In3AuCo2Ni4 (space group Pm, #6) by r²SCAN => average nearest-neighbor distance around Au (CN = 6) 2.706 angstrom, average nearest-neighbor distance around Co (CN = 6) 2.535 angstrom
CdTi2C MAX phase, neutral O in an interstitial position, 32-atom cell by PBEsol => density of states within about 0.4 eV of the Fermi energy 0.617 states/eV per atom
Sn3IrLa, (100) thin film, about 10 Å thick (on the ordered crystal's own axes), with Al for the outermost Sn by PBEsol => work function 3.95 eV
Al3RuTa2 (space group P63/mmc, #194), (10-10)-oriented surface, 4.4 Å film by r²SCAN => density of states within about 0.2 eV of the Fermi energy 0.555 states/eV per atom
Zn2HgSeTe2 (space group P3m1, #156), Al substituting for Zn (site 2 of 4), 1 in 12 by PBEsol => theoretical electronic gap between occupied and empty levels 0.000 eV
CaLi4Sb2 (space group R-3m, #166), (10-11)-oriented surface, 7.9 Å film by HISS+SOC => EA 1.53 eV
FeCuCa2O3S (space group P4/nmm, #129) by HISS => magnetic moment 0.62 μ_B/atom
AlGa3N3As (space group Pm, #6) by PBEsol => elastic Debye temperature θD 496.6 K
CuSc3 (space group Immm, #71), neutral Sc interstitial, 36-atom cell by SG4 => density of states within about 0.4 eV of the Fermi energy 1.274 states/eV per atom
Al2InY5 (space group Fmmm, #69), neutral Al on the Y site (4-fold site), 32-atom cell, from the pure elements by HSE06 (remark: doubtful: it includes the strain energy of another functional's geometry) => formation energy E_f 0.10 eV
Hg3CdTe4 (space group Amm2, #38), In substituting for Hg (site 1 of 2), 1 in 12 by r²SCAN => energy of substitution -0.06 eV
Ga7InP2As6 (space group Cmm2, #35), neutral In on the Ga site (site 1 of 5), 32-atom cell, from the pure elements by PET-OMAD-S (machine-learned potential) => formation energy E_f 0.33 eV
LaCoC2 (space group Cc), (010) surface, 10.8 Å film by r²SCAN => specific surface energy 1.34 J m-2
Bi2CdCa2 (space group Cmc21, #36), (100)-oriented surface, 4.7 Å film by LDA => ionization energy 4.67 eV
TaMo23Ir8 (space group I-4m2) by r²SCAN => density of states within about 0.4 eV of the Fermi energy 1.006 states/eV per atom
Pb4CdS3Se2 (space group R3m), (11-20) surface, 8.3 Å film by SevenNet-0 (machine-learned potential) => specific surface energy 0.17 J m-2